Relaxed structures from a DFT study of a Ga dangling bond (backed by three N) near the interface of HfO2 on GaN(0001)

They can include metastable forms and reference structures, such as a clean host or a free molecule. Learned potentials proposed many of the starting structures, and made any amorphous part.

A reaction's end (Ga75H6Hf36N76O73, net moment 1 μB), relaxed in HSE06:
266
Lattice="11.4785 0 0 -0.4415 11.47 0 0.3635 -0.1144 23.3649" pbc="T T T"
N 6.721 0.431 0.075
N 8.95 2.609 0.066
N 5.778 3.393 0.066
N 2.565 3.986 0.107
N 10.975 4.727 0.134
N 4.887 6.397 0.117
N 10.252 7.879 0.093
N 0.997 10.26 0.109
N 0.578 1.598 0.168
N 1.834 7.03 0.152
N 7.002 8.645 0.203
N 4.165 9.352 0.213
N 8.009 5.645 0.262
N 9.332 10.934 0.324
N 3.67 0.986 0.361
Ga 4.372 4.58 0.723
Ga 0.554 8.437 0.711
Ga 8.82 9.086 0.729
Ga 8.486 0.853 0.784
Ga 10.732 2.916 0.812
Ga 7.549 3.796 0.775
Ga 1.256 5.264 0.806
Ga 9.834 6.113 0.822
Ga 5.843 10.088 0.847
Ga 2.799 10.605 0.771
Ga 5.394 1.638 0.866
Ga 2.249 2.207 0.898
Ga 6.635 6.867 0.946
Ga 3.553 7.615 0.904
Ga -0.336 11.398 0.983
N 8.47 0.769 2.747
N 7.576 3.82 2.744
N 4.445 4.581 2.715
N 0.514 8.399 2.706
N 8.883 9.141 2.724
N 5.382 1.548 2.796
N 2.271 2.263 2.828
N 10.679 3.006 2.779
N 1.357 5.321 2.761
N 9.779 6.106 2.773
N 6.666 6.862 2.846
N 3.579 7.627 2.823
N 5.827 9.982 2.796
N 2.732 10.673 2.757
N -0.372 11.422 2.877
Ga 6.713 0.281 3.427
Ga 3.613 0.985 3.407
Ga 8.903 2.542 3.406
Ga 5.799 3.341 3.394
Ga 2.699 4.064 3.404
Ga 11.084 4.804 3.41
Ga 8.021 5.592 3.426
Ga 4.891 6.338 3.431
Ga 1.797 7.108 3.401
Ga 10.225 7.898 3.382
Ga 7.132 8.671 3.414
Ga 4.059 9.425 3.408
Ga 0.984 10.146 3.423
Ga 9.311 10.918 3.41
Ga 0.506 1.754 3.461
N 5.809 3.313 5.35
N 6.704 0.243 5.37
N 3.607 0.992 5.359
N 0.502 1.764 5.4
N 8.901 2.531 5.37
N 2.71 4.066 5.362
N 11.094 4.816 5.372
N 8.014 5.594 5.377
N 4.915 6.355 5.377
N 1.818 7.112 5.362
N 10.219 7.887 5.354
N 7.134 8.651 5.372
N 4.051 9.408 5.365
N 0.959 10.162 5.377
N 9.327 10.93 5.368
Ga 8.463 0.744 6.01
Ga 5.375 1.516 5.972
Ga 2.28 2.271 5.981
Ga 10.661 3.042 6.031
Ga 7.577 3.808 5.997
Ga 4.478 4.574 5.993
Ga 1.379 5.331 6.006
Ga 9.782 6.103 6.003
Ga 6.683 6.871 6.008
Ga 3.586 7.63 5.998
Ga 0.501 8.383 6.008
Ga 8.894 9.152 6.019
Ga 5.811 9.925 6
Ga 2.727 10.678 5.996
Ga 11.1 11.439 5.991
N 5.386 1.497 7.917
N 2.283 2.27 7.93
N 4.49 4.571 7.94
N 2.72 10.678 7.947
N 11.542 -0.015 7.951
N 8.462 0.73 7.969
N 10.669 3.043 8.009
N 7.586 3.803 7.956
N 1.381 5.331 7.978
N 9.778 6.095 7.97
N 6.68 6.873 7.978
N 3.586 7.628 7.965
N 0.497 8.382 7.969
N 8.894 9.158 7.993
N 5.803 9.916 7.957
Ga 3.621 1.002 8.536
Ga 5.809 3.277 8.539
Ga 2.729 4.048 8.546
Ga 6.69 0.219 8.59
Ga 0.536 1.754 8.591
Ga 8.89 2.508 8.587
Ga 11.096 4.841 8.638
Ga 8.009 5.595 8.591
Ga 4.907 6.353 8.595
Ga 1.827 7.116 8.6
Ga 10.212 7.868 8.609
Ga 7.116 8.661 8.621
Ga 4.044 9.41 8.597
Ga 0.945 10.181 8.556
Ga 9.356 10.945 8.613
N 6.696 0.2 10.547
N 3.642 1.006 10.466
N 5.818 3.256 10.472
N 2.765 4.034 10.489
N 0.938 10.189 10.499
N 0.568 1.761 10.576
N 8.887 2.475 10.57
N 7.989 5.588 10.555
N 4.884 6.354 10.571
N 1.808 7.109 10.594
N 10.209 7.862 10.58
N 7.11 8.681 10.609
N 4.034 9.417 10.561
N 9.378 10.951 10.602
N 11.103 4.849 10.662
Ga 2.371 2.267 11.125
Ga 10.67 3.021 11.074
Ga 7.55 3.783 11.065
Ga 4.524 4.526 11.121
Ga 1.465 5.274 11.137
Ga 0.49 8.435 11.108
Ga 8.898 9.157 11.127
Ga 2.707 10.718 11.081
Ga 11.596 -0.017 11.242
Ga 8.428 0.674 11.184
Ga 5.39 1.495 11.165
Ga 6.666 6.882 11.15
Ga 3.57 7.654 11.19
Ga 9.715 6.11 11.312
Ga 5.756 9.953 11.293
O 10.575 2.767 12.927
O 7.524 3.684 12.946
O 2.477 11.023 12.867
O 5.346 1.277 12.97
O 2.498 2.367 13.031
O 4.796 4.218 12.956
O 2.069 5.252 12.954
O 6.424 6.907 13.002
O 0.581 8.607 13.006
O 0.281 0.047 13.132
O 8.308 0.555 13.14
O 9.291 6.321 13.101
O 3.376 7.873 13.083
N 9.138 9.225 13.105
O 5.636 9.925 13.163
H 9.924 8.62 13.327
H 9.387 10.157 13.433
H 8.32 8.891 13.62
Hf 8.804 2.441 13.912
Hf 1.533 7.025 13.886
Hf 0.679 1.919 13.982
Hf 6.41 5.1 14.089
Hf 3.889 0.844 14.161
Hf 5.126 8.047 14.184
Hf 3.333 4.332 14.345
Hf 1.237 10.187 14.346
O 4.696 6.048 14.611
O 11.445 5.97 14.706
Hf 6.838 11.11 14.728
Hf 9.441 6.128 15.042
O 6.88 8.975 14.951
O 9.014 4.06 15.072
O 1.83 0.778 15.153
O 1.475 3.402 15.185
O 3.076 10.468 15.173
O 10.452 1.804 15.361
O 2.416 5.901 15.425
O 7.728 1.689 15.53
O 3.941 2.531 15.473
O 1.474 8.271 15.47
O 5.52 0.429 15.566
O 7.446 6.263 15.573
O 6.007 4.089 15.777
O 11.3 10.113 15.778
O 8.56 10.72 15.867
O 4.302 8.398 16.101
O 9.681 7.907 16.232
Hf 0.707 4.928 16.341
Hf 10.756 0.168 16.678
Hf 5.988 2.242 16.717
Hf 7.85 8.849 16.675
Hf 9.383 3.113 16.926
O 10.008 5.226 16.894
Hf 4.174 10.409 16.862
Hf 2.992 7.132 16.985
Hf 2.505 2.222 17.077
O 6.242 10.209 17.066
Hf 0.008 8.567 17.19
O 4.658 5.865 17.306
O 2.44 4.35 17.366
Hf 6.677 5.461 17.421
O 11.425 3.509 17.546
O 0.739 6.586 17.501
O 0.864 1.143 17.582
O 7.54 3.46 17.579
O 3.546 0.524 17.731
O 6.884 7.516 17.892
O 2.062 8.903 17.855
O 9.807 1.407 18.039
O 4.421 2.834 18.119
O 10.626 10.184 18.183
O 6.112 0.918 18.346
O 8.18 9.581 18.664
Hf 3.832 4.753 18.808
O 8.415 5.843 18.816
O 4.441 9.814 18.826
Hf 10.378 5.666 18.875
O 3.076 6.731 19.049
O 10.513 7.679 19.108
Hf 11.528 2.248 19.194
Hf 6.374 10.579 19.151
O 2.115 2.725 19.319
O 5.869 4.857 19.251
Hf 4.331 1.16 19.634
O 10.089 3.739 19.598
Hf 7.856 7.605 19.733
Hf 2.863 8.907 19.714
Hf 9.65 10.476 19.943
O 11.407 0.556 20.316
O 8.36 0.161 20.421
O 6.421 8.935 20.449
O 2.362 10.693 20.374
O 5.722 0.062 20.727
O 5.558 2.505 20.697
O 1.383 5.119 20.769
O 1.371 7.888 20.861
O 3.913 4.701 20.956
O 9.045 8.728 20.966
O 10.076 5.907 21.053
O 4.005 7.91 21.123
Hf 6.156 4.407 21.169
O 6.875 6.467 21.185
O 11.16 9.865 21.244
O 2.956 1.485 21.316
O 11.659 2.854 21.274
O 7.94 3.417 21.257
Hf 10.856 7.839 21.302
Hf 2.127 3.344 21.449
Hf 7.104 1.338 21.493
Hf 2.651 6.437 21.466
Hf 1.455 -0.068 21.617
Hf 9.993 3.929 21.66
Hf 5.768 8.04 22.09
H 8.268 5.771 22.638
H 3.98 0.974 22.71
H 9.8 10.819 22.68

A reaction's end (Ga75H6Hf36N76O73, net moment 1 μB), relaxed in HSE06:
266
Lattice="11.4785 0 0 -0.4415 11.47 0 0.3635 -0.1144 23.3649" pbc="T T T"
N 6.715 0.44 0.065
N 8.946 2.617 0.082
N 5.755 3.413 0.08
N 2.568 3.989 0.148
N 4.887 6.402 0.127
N 10.259 7.875 0.085
N 0.987 10.273 0.113
N 0.547 1.618 0.183
N 10.964 4.733 0.152
N 1.848 7.048 0.169
N 7 8.647 0.219
N 4.164 9.361 0.213
N 8.002 5.652 0.271
N 9.323 10.939 0.309
N 3.663 0.992 0.382
Ga 4.357 4.591 0.742
Ga 0.553 8.445 0.704
Ga 8.826 9.084 0.701
Ga 8.478 0.861 0.776
Ga 10.719 2.935 0.83
Ga 7.535 3.804 0.769
Ga 1.247 5.279 0.796
Ga 9.828 6.119 0.82
Ga 5.834 10.097 0.838
Ga 2.789 10.612 0.766
Ga 5.385 1.651 0.855
Ga 2.231 2.21 0.902
Ga 3.557 7.634 0.909
Ga 6.632 6.871 0.958
Ga -0.348 11.408 0.977
N 8.449 0.783 2.742
N 7.552 3.837 2.744
N 4.423 4.598 2.729
N 0.497 8.411 2.705
N 8.867 9.155 2.709
N 5.362 1.566 2.791
N 2.247 2.276 2.835
N 10.656 3.025 2.795
N 1.335 5.339 2.761
N 9.756 6.121 2.775
N 3.562 7.642 2.828
N 5.809 9.998 2.792
N 2.712 10.686 2.758
N 6.646 6.875 2.855
N -0.394 11.435 2.874
Ga 6.689 0.299 3.416
Ga 3.592 1 3.398
Ga 8.876 2.56 3.399
Ga 5.775 3.358 3.391
Ga 2.67 4.081 3.398
Ga 11.065 4.826 3.409
Ga 8.002 5.606 3.427
Ga 4.869 6.354 3.433
Ga 1.777 7.122 3.398
Ga 10.205 7.914 3.368
Ga 7.116 8.688 3.4
Ga 4.039 9.44 3.4
Ga 0.962 10.159 3.414
Ga 9.289 10.931 3.396
Ga 0.482 1.767 3.457
N 5.77 3.339 5.345
N 10.184 7.908 5.337
N 6.666 0.269 5.358
N 3.573 1.014 5.352
N 0.467 1.784 5.395
N 8.86 2.56 5.361
N 2.672 4.09 5.355
N 11.061 4.847 5.372
N 7.98 5.616 5.378
N 4.879 6.375 5.373
N 1.783 7.13 5.364
N 7.102 8.671 5.359
N 4.016 9.426 5.353
N 0.923 10.178 5.367
N 9.293 10.949 5.353
Ga 11.507 -0.012 5.975
Ga 8.429 0.768 5.983
Ga 5.337 1.545 5.965
Ga 2.247 2.298 5.972
Ga 10.624 3.07 6.007
Ga 7.533 3.833 5.997
Ga 4.435 4.597 5.988
Ga 1.346 5.349 6.016
Ga 9.747 6.134 6
Ga 6.642 6.891 6
Ga 3.552 7.649 5.992
Ga 0.459 8.4 5.999
Ga 8.865 9.168 6.002
Ga 5.775 9.947 5.976
Ga 2.692 10.697 5.978
N 11.5 0.005 7.931
N 8.422 0.763 7.932
N 5.334 1.54 7.909
N 2.24 2.304 7.915
N 4.431 4.602 7.925
N 3.543 7.646 7.95
N 5.756 9.945 7.921
N 2.674 10.693 7.924
N 10.621 3.079 7.97
N 7.525 3.838 7.956
N 1.337 5.346 7.987
N 9.728 6.141 7.963
N 6.62 6.897 7.963
N 0.433 8.4 7.955
N 8.857 9.174 7.965
Ga 6.645 0.252 8.539
Ga 3.563 1.02 8.516
Ga 0.487 1.79 8.546
Ga 0.902 10.188 8.531
Ga 8.849 2.546 8.55
Ga 5.734 3.328 8.555
Ga 2.696 4.069 8.59
Ga 11.031 4.874 8.622
Ga 7.96 5.638 8.579
Ga 4.85 6.363 8.611
Ga 1.776 7.149 8.584
Ga 7.076 8.69 8.582
Ga 4.001 9.428 8.573
Ga 9.3 10.962 8.571
Ga 10.159 7.903 8.655
N 3.571 1.012 10.431
N 6.653 0.243 10.477
N 0.499 1.793 10.509
N 8.842 2.54 10.512
N 5.714 3.331 10.491
N 2.721 4.051 10.534
N 7.925 5.649 10.534
N 1.748 7.16 10.535
N 7.062 8.72 10.526
N 3.985 9.429 10.532
N 0.884 10.194 10.473
N 9.308 10.984 10.539
N 10.993 4.888 10.614
N 4.817 6.359 10.581
N 10.136 7.912 10.652
Ga 7.478 3.831 10.99
Ga 11.529 0.01 11.069
Ga 8.384 0.748 11.1
Ga 5.33 1.531 11.07
Ga 2.295 2.272 11.15
Ga 10.631 3.057 11.068
Ga 1.362 5.314 11.073
Ga 6.588 6.947 11.101
Ga 2.654 10.726 11.056
Ga 3.509 7.662 11.168
Ga 0.445 8.454 11.171
Ga 8.805 9.226 11.222
Ga 5.726 9.98 11.198
Ga 4.441 4.568 11.347
Ga 9.625 6.145 11.354
O 7.5 3.777 12.84
O 1.682 5.304 12.841
O 5.33 1.337 12.855
O 10.593 2.759 12.913
O 6.444 7.066 12.947
O 2.453 10.88 12.86
O 8.316 0.761 13.016
O 2.343 2.037 12.977
O 11.153 11.393 13.041
O 3.379 7.782 13.068
O 0.642 8.551 13.058
N 8.572 9.448 13.126
O 5.688 9.959 13.061
O 4.791 4.5 13.207
O 9.156 6.232 13.195
H 10.273 11.131 13.341
H 8.068 8.598 13.371
H 9.458 9.335 13.612
Hf 8.788 2.579 13.848
Hf 1.581 6.909 13.882
Hf 6.771 5.348 14.033
Hf 3.953 0.765 14.053
Hf 0.634 1.862 14.127
Hf 5.043 8.206 14.218
Hf 7.075 10.934 14.433
Hf 1.403 10.039 14.459
O 0.035 5.946 14.845
O 5.103 6.326 14.831
O 8.658 4.265 15.003
O 6.741 8.984 15.04
Hf 9.572 6.127 15.147
O 3.336 10.331 15.069
O 2.063 0.688 15.174
Hf 4.092 4.574 15.206
O 10.295 2.003 15.346
O 5.754 0.309 15.445
O 4.147 2.407 15.438
O 1.332 3.19 15.372
O 2.542 5.932 15.45
O 7.809 1.841 15.55
O 1.567 8.27 15.55
O 6.046 4.16 15.673
O 7.584 6.47 15.752
O -0.108 10.104 15.785
O 8.602 10.692 15.801
O 9.742 7.877 16.319
O 4.318 8.409 16.253
Hf 0.861 4.839 16.428
Hf 10.722 0.194 16.552
Hf 6.003 2.107 16.638
Hf 7.782 8.669 16.702
Hf 9.106 3.031 16.814
O 10.181 4.847 16.82
Hf 2.582 2.027 16.881
Hf 4.384 10.429 16.864
O 2.721 4.121 17.081
Hf 2.948 7.21 17.072
O 4.589 5.661 17.157
Hf 0.021 8.588 17.232
O 6.368 10.081 17.217
Hf 6.66 5.463 17.448
O 0.779 6.598 17.461
O 0.813 1.383 17.55
O 7.371 3.433 17.609
O 3.542 0.423 17.693
O 9.823 1.554 17.991
O 4.58 2.767 18.014
O 6.778 7.465 18.03
O 2.001 8.876 17.983
O 6.042 0.754 18.224
O 10.677 10.266 18.163
O 0.472 4.102 18.314
O 8.51 5.837 18.64
O 8.275 9.438 18.68
Hf 3.821 4.595 18.833
O 4.477 9.756 18.837
Hf 10.507 5.548 18.869
O 3.118 6.588 19.042
O 10.584 7.62 19.13
Hf 11.406 2.321 19.166
Hf 6.417 10.484 19.207
O 5.825 4.905 19.266
O 2.636 2.863 19.461
Hf 4.304 1.233 19.586
O 9.894 3.661 19.616
Hf 7.969 7.52 19.745
Hf 2.879 8.992 19.771
Hf 9.703 10.437 19.916
O 11.4 0.596 20.314
O 2.363 10.774 20.336
O 8.383 0.143 20.383
O 6.523 8.895 20.494
O 5.731 0.081 20.695
O 5.568 2.515 20.654
O 1.394 5.173 20.94
O 1.443 7.907 20.883
O 3.959 4.723 21.039
O 10.079 5.868 21.006
O 9.109 8.691 20.995
O 4.065 7.943 21.1
O 11.691 2.916 21.196
Hf 6.14 4.413 21.198
O 6.933 6.422 21.204
O 11.219 9.842 21.179
O 7.909 3.396 21.307
Hf 10.921 7.805 21.271
O 2.905 1.449 21.414
Hf 7.107 1.317 21.459
Hf 2.191 3.373 21.465
Hf 2.726 6.456 21.487
Hf 1.433 -0.022 21.608
Hf 9.975 3.907 21.653
Hf 5.806 8.014 22.089
H 8.25 5.776 22.649
H 3.948 0.974 22.73
H 9.781 10.838 22.664
